Simulation summary

monoclinic strontium aluminate (100) surface, O termination above 2 O, from the bulk band edges by HSE06 → VBM depth below vacuum 7.37 eV
InAl₃Sb₄ (indium aluminum antimonide) (space group P4̄3m), (100) surface plane, In (out of InAl) termination above 2 Sb, from the bulk band edges by HSE06 → VBM depth below vacuum 4.70 eV